{"compound": "monoclinic HfO₂", "system": "iridium at an interstitial site, net spin moment: 1 μB for charge 0, 0 μB for charge -1, metastable defect configuration for charge -1", "method": "r2SCAN meta-GGA", "remark": "one charge is never the lowest (negative U); this method missed its lab check", "transition level above valence band (0/-1) [eV]": 3.13, "transition level below conduction band (0/-1) [eV]": 1.46}
{"compound": "clean Si(001)-2×1", "system": "band of the twist of SiH2 bonded to C and Ge (mixed with the rock of CH3 bonded to Si; one mode per cell) at the reacting site after the step SiH3CH3(g) → SiH2CH3* + H* (at neighbouring atoms of two dimers in one row (bare Ge and bare Ge)), 2.4 nm² cell", "method": "DFT (PBEsol)", "remark": "not checked against measurements; the product may have lower forms", "infrared intensity (per cell, field normal to the surface) [km/mol]": 0.0}
{"compound": "amorphous InGaZnO4 of low density (5.53 g/cm³)", "system": "Ga atom (neighbours O at 1.82, 1.82, 1.89 and 1.89 Å; nearest metal Zn at 2.90 Å; 4.36 Å from the defect) at interstitial H (charge 0; as H on metal; nearest metals Zn at 1.8 Å, In at 2.2 Å, In at 3.0 Å, Zn at 3.1 Å and Zn at 3.3 Å)", "method": "r2SCAN meta-GGA", "remark": "a learned potential made the glass; the structure isn't a minimum in HSE06; this method's Ga and In couplings were 30 to 70% too small in two measured radicals; the isotropic part lacks core polarization; this form is never the stable one in HSE06", "isotropic ⁶⁹Ga hyperfine coupling [MHz]": 12.8, "principal ⁶⁹Ga hyperfine value (smallest in size) [MHz]": 10.6, "principal ⁶⁹Ga hyperfine value (middle in size) [MHz]": 10.9, "principal ⁶⁹Ga hyperfine value (largest in size) [MHz]": 16.8}
{"compound": "amorphous In-Zn mixed oxide with a molar In-to-Zn ratio of 1:1", "system": "In atom (bonded to 5 O; 3.41 Å from the defect) at an O vacancy holding two H (charge 0; as two H on metals; the missing O was bonded to 4 In; nearest metals In at 2.1 Å, In at 2.2 Å, In at 2.2 Å, In at 2.3 Å and Zn at 3.5 Å)", "method": "LAK on r²SCAN geometries", "remark": "such values missed their lab check, which had only other elements; a learned potential made the glass", "quadrupole coupling C_Q of ¹¹⁵In [MHz]": -185}